Simulation summary

[r2SCAN] Be2Ni3Si2 (space group No. 166): resistivity at 300 K of a square wire 8 nm wide in r2SCAN = 19.9 μΩ cm